compound & symmetry & case & theory & calculated smallest direct gap [eV] & measured \\
\hline
fluorite-type HgF2 & - & at a pressure of 3 GPa & PBE0@PBE & 3.727 & - \\
CdS & P6_3mc, #186 & - & HSE06@PBE & 2.081 & CdS (sphalerite, F-43m): band gap 2.42 eV (298 K) \\